Computed values

## As2Ge2O7 (space group P-1, #2)
hybrid DFT (HSE06) results
formation energy: -1.43 eV per atom

## Ca2O8Sn3 (space group C2/m, #12)
r2SCAN+U, scaled to measurement results
energy of Mn²⁺'s emission from r2SCAN+U: 2.03 eV

## SiO2 (silicon(IV) oxide) (space group Ibam, #72)
DFT (r2SCAN) results
magnetic moment: 0.00 μB per atom

## Nd4AsS3 (space group I4/mmm)
r2SCAN+rVV10 results
bulk modulus: 90 GPa

## CGaMn3 (space group Pm-3m, #221)
DFT (r2SCAN) results
magnetic moment: 0.00 μB per atom
measured: saturation moment per atom 0.852 μB (cubic perovskite, ferromagnetic cubic phase)

## zircon-type lutetium vanadate
r2SCAN+rVV10 results
shear modulus: 59 GPa
Young's modulus: 157 GPa

## Ga2Se6Zn3 (space group R3, #146)
DFT (r2SCAN) results
shear modulus: 26 GPa
Young's modulus: 66 GPa

## baddeleyite-type NbON (space group P21/c)
r2SCAN+rVV10 results
shear modulus: 126 GPa
Young's modulus: 328 GPa